- tetragonal AgIn3P2Te2 (P-4m2), Cd interstitial defect (Cd(i)): r2SCAN+rVV10 change in total magnetic moment of the cell on adding one Cd atom 0.00 μB